Q: What does DFT-PBEsol give for 4H-SiC(10-10) surface in P6<sub>3</sub>mc, no. 186 (10.7 Å film, hydrogen-capped) (remark: doubtful: it includes the strain energy of another functional's geometry)?
A: The E<sub>surf</sub> with the bulk solid and H<sub>2</sub> molecules as reference states is -0.012 J/m^2.

Q: What does MACE-MPA-0 (machine-learned potential) give for ordered Si<sub>0.5</sub>Ge<sub>0.5</sub>(001) surface in C2/c, no. 15 (5.6 Å film, hydrogen-capped)?
A: The E<sub>surf</sub> with the bulk solid and H<sub>2</sub> molecules as reference states is 0.340 J/m^2.

Q: What does DFT-PBEsol give for ordered Sn<sub>0.5</sub>Ge<sub>0.5</sub>(11-20) surface in P3m1, no. 156 (8.6 Å film, hydrogen-capped)?
A: The E<sub>surf</sub> with the bulk solid and H<sub>2</sub> molecules as reference states is 0.317 J/m^2.

Q: What does BLYP give for BC8 Ge(110) surface (4.9 Å film, hydrogen-capped) (remark: doubtful: it includes the strain energy of another functional's geometry)?
A: The E<sub>surf</sub> with the bulk solid and H<sub>2</sub> molecules as reference states is 0.270 J/m^2.